With PBEsol, we obtain for Co3Pd in P-3m1 (+3% [0001] uniaxial strain) a density of electronic states g(E) within roughly 0.4 eV on either side of the Fermi level of 1.055 states/eV per atom, a spin polarization near the Fermi level of -60.17 %, a maximum atom-resolved spin moment of 1.921 μB, a strain energy of 10.24 meV atom⁻¹ and a stress along the uniaxial loading direction (positive for tension) of 9.172 GPa.